DFT results

r2SCAN meta-GGA gives Fe7Mn6 in R-3m, #166 an ε at σ_max in tension of 20 % and a σ_ideal (tension ∥ c) of 22.44 GPa. r2SCAN meta-GGA predicts that zinc blende boron arsenide has an electron–phonon contribution to dE_g/dT near 300 K (r2SCAN phonons, no thermal expansion) of -0.176 meV/K. r2SCAN meta-GGA gives a (11-20)-oriented Fe3ScB2 surface in P6/mmm, #191 a surface energy of 2.51 J/m². HSE06 hybrid DFT gives RuMg2H6 in Fm-3m, #225 a theoretical Eg^dir of 4.53 eV.